Computed values

Q: What does rev-vdW-DF2 give for the decomposition of surface-bound SiHF$_2$ to surface-bound SiHF and F on Si-terminated ZrSi$_2$(021) (c < a < b)?
A: The Si-F bond length in the transition state (breaking bond) is 2.52 angstrom, the TS imaginary mode frequency with a frozen slab (absolute value) is 169 cm-1, the net adsorbate charge at the transition state from Bader analysis is -0.94 e and the ZPVE correction to the forward barrier height is -0.05 eV.